{"compound": "InSb₂Te₄", "space_group": "R3̄m, #166", "system": "wavelength: 633, thickness: 10", "method": "r²SCAN+rVV10", "CIE b*": -7, "C* value in CIELAB colour space": 7, "solar-weighted absorptance of a planar surface [%]": 38, "daylight transmittance at a film thickness of 10 nm [%]": 11, "spectral width of the hyperbolic region [eV]": 0.00, "polarization-dependent reflectance difference (633 nm) [points]": 4}